When H transfer from adsorbed acac to the Pt(111) surface to form adsorbed CH₃C(O)CHC(CH₂)O (acac: acetylacetonate) is calculated with harmonic transition-state theory on rev-vdW-DF2 (remark: this method missed its lab check on barriers), the log10 of the rate constant of the forward reaction in s⁻¹ at 200 °C is 6.9, the log10 of the rate constant of the forward reaction in s⁻¹ at 300 °C is 8.1, the log10 of the rate constant of the forward reaction in s⁻¹ at 400 °C is 8.9 and the log10 of the reverse rate constant in s⁻¹ at 300 °C, per site at unit coverages is 4.6. When PF₂O(a) → PFO(a) + F(a) on the Rh(111) facet is calculated with harmonic transition-state theory on r²SCAN+rVV10//rev-vdW-DF2 (remark: the same calculation in rev-vdW-DF2 missed its lab check on barriers; the slab's lower magnetic state isn't used), the log10 of the rate constant of the forward reaction in s⁻¹ at 200 °C is 0.3, the log10 of the rate constant of the forward reaction in s⁻¹ at 300 °C is 2.4, the log10 of the rate constant of the forward reaction in s⁻¹ at 400 °C is 4.0 and the log10 of the reverse rate constant in s⁻¹ at 300 °C, per site at unit coverages is 6.2. We ran r²SCAN+rVV10 on one Kr atom in Si₂₇C₁₈O₄₅H₅₄ model of organosilicate glass (SiCOH) with a methyl-to-silicon ratio of 2:3 (at one cell's bottleneck, centred 1.93 Å from the nearest atom of the undisturbed glass, closest contact Kr to H 2.76 Å, at the transition state) (remark: the glass is a bond-switching model) and found that its net charge on the Kr atom by Bader partitioning is 0.01 e, its largest single-atom displacement of the glass network is 0.93 Å and its glass strain energy is 0.15 eV. When an O atom (in C3H11HfO6Ti; bonded to C and Ti; one of 2 alike) of the adsorbed product of the step Hf-O-H* + Ti(OMe)4 → Hf-O-Ti(OMe)3* + MeOH (earlier: HfCl4 binds at O-H and loses Cl as HCl, then H2O replaces the grafted group's Cl with OH, releasing HCl (three times)) on OH-terminated α-cristobalite SiO₂(101) bearing 4.9 single Si–OH groups per square nanometer (coverage 0.61 per nm²) is calculated with PBEsol ΔSCF on r²SCAN+rVV10 geometries (remark: not checked against measurements; the product may have lower forms), the core-level O 1s binding-energy shift (relative to O bonded to C and Ti in gaseous Ti(OMe)4) is 0.61 eV. We ran HSE06 on r²SCAN+rVV10 geometries on wurtzite GaN with B on 8.33% of the cation sites ((0001) film at -2% biaxial strain, one quasi-random Ga44B4N48 cell, uniform polarization reversal through the layered hexagonal structure) and found that its theoretical bandgap (at the transition state) is 3.34 eV. When the etch step *Ga + *OH + HBr(g) → *Ga-Br + H2O(g) (HBr turning OH into H2O) on slab of GaN(101̄0) with one OH adsorbed at each top-layer Ga site and one H at each top-layer N site (0.99 nm² cell) is calculated with r²SCAN+rVV10 (remark: not checked against measurements; a higher saddle may lie on the way; the saddle covers only a later part of the step; the saddle covers only part of the step), the Ea,rev (from adsorbed products) is 0.66 eV. When boron at the antimony position in AlSb (charge -2, no free-carrier scattering, 1e20 defects/cm³, 300 K, relaxation-time approximation) is calculated with r²SCAN + T-matrix and Boltzmann transport (remark: this method missed its lab check on dopants that give free carriers; the defect's scattering is probably a little low), the 50% accumulation frequency of the lattice thermal conductivity is 1.1 THz and the cutoff phonon mean free path for 50% accumulation of κ_lat is 560 nm. When the gallium–vacancy pair moving on the nickel sublattice in B31 NiSi (path: the lowest for long-range travel along one line) is calculated with RPBE (remark: a rival form or path lies close; not checked against measurements), the lowest principal component of the activation elastic dipole tensor, transition state minus the orientation average of the ground state (positive if the crystal expands) is 1.5 eV, the intermediate principal component of the activation elastic dipole, saddle point minus orientation-averaged ground state (positive if it expands the crystal) is 7.7 eV and the max. principal value of the migration dipole tensor, transition state minus orientational average of the ground state (> 0 for expansion) is 12.2 eV. We ran r²SCAN+rVV10 on initially clean bixbyite In₂O₃(111) with 6.8 O atoms per nm² each replaced by 2 Br (1.78 nm² cell) (remark: a rebuilt layer, which a real surface needn't reach; from a provisional projection) and found that its mean ICOHP for Br-In pairs where the added Br binds to 2 In is -3.57 eV and its average Br–In ICOBI of added Br atoms coordinated to 2 In is 0.54. We ran r²SCAN+rVV10 on trivalent Si center back-bonded to two Si atoms and one O atom near the interface of Si(001)/SiO₂/HfO₂ (0.5 Å into the Si from interface 4, the lower (001) face of Si against SiO2, total charge 0, reaction: Si-H + H2S → Si-SH + H2) (remark: one path at one site in one model; the products have a lower arrangement; not checked against measurements) and found that its E_final − [E(isolated neutral passivated site) + E(H₂S, gas)] is -0.33 eV. When Zr_W–V_S complex in free-standing monolayer 2H-WS₂ is calculated with rev-vdW-DF2 (remark: a lower bound, as the guest's own compounds aren't counted; not checked against measurements), the formation energy of the neutral defect (W-rich, Zr from hcp Zr) is 1.12 eV and the formation energy of the neutral defect (S-rich, Zr from hcp Zr) is -0.12 eV. We ran RPBE//PBE0-D3(BJ) on the gas-phase reaction Al(CH3CH(CH2)CH3)2Br → Al(CH3CH(CH2)CH3)2 + Br (remark: not checked against measurements) and found that its ΔH_298K of reaction is 407.6 kJ mol⁻¹. When the gas-phase reaction NHNH → NHN + H is calculated with a collision-limit estimate on ωB97M(2)//PBE0-D3(BJ) with Lindemann falloff (remark: not checked against measurements), the log10 of the upper-bound rate coefficient in s⁻¹ (300 °C, 100 Pa N₂ buffer gas) is -13.4. When an O atom (bonded to 2 In and 2 Zn; 3.68 Å from the defect) at an O vacancy holding one H (charge -1; as H on metal; the missing O was bonded to 1 In and 2 Zn; nearest metals Zn at 1.8 Å, In at 2.1 Å, Zn at 2.8 Å, Zn at 2.8 Å and Zn at 3.0 Å) in amorphous In-Ga-Zn oxide (In:Ga:Zn = 1:3:6) is calculated with LAK on r²SCAN geometries (remark: such values missed their lab check; a learned potential made the glass; it may ionize in a larger cell; metals trap two of the electrons, and in HSE06 such forms are almost never as stable as charge +1), the C_Q (e²qQ/h) of ¹⁷O is 2.27 MHz. We ran rev-vdW-DF2 on r²SCAN+rVV10 geometries on Ir adatom on a free-standing 1T-SnS₂ monolayer containing a single top-layer S vacancy (remark: not checked against measurements) and found that its cross-layer diffusion barrier from the global-minimum site is 2.69 eV. When C₆H₈N₃O₂⁻ in aqueous solution (singlet, protonated at ring N; ligand, in any protonation state: L-histidinate) is calculated with ωB97M-V/SMD//B3LYP-D4 with no outer waters, the charge of the most negative donor atom in the intrinsic atomic orbital basis is -0.76 e and the max q_IAO(H) is 0.343 e.